First-principles data

| formula | symmetry | system | theory | remark | result |
|---|---|---|---|---|---|
| CaCd2Cu9 | P4/mbm | crystal structure from r2SCAN | DFT (PBEsol) | - | resistivity–mean free path product for transport along a, constant-λ approximation 10.2 ×10⁻¹⁶ Ω m²; ρ₀λ product along c (constant mean free path approximation) 13.1 ×10⁻¹⁶ Ω m²; ratio λ/⟨σ⟩ of mean free path to direction-averaged conductivity (constant λ) 11.0 ×10⁻¹⁶ Ω m² |
| Lu2Ni2Al | Immm | - | r2SCAN with spin–orbit coupling | not checked against measurements | resistivity–mean free path product for transport along a, constant-λ approximation 9.26 ×10⁻¹⁶ Ω m²; b-axis ρ₀λ figure of merit in the constant-mean-free-path approximation 28.6 ×10⁻¹⁶ Ω m²; ρ₀λ product along c (constant mean free path approximation) 13.4 ×10⁻¹⁶ Ω m²; (ρ₀λ)_avg, average over transport directions, constant mean free path 13.8 ×10⁻¹⁶ Ω m² |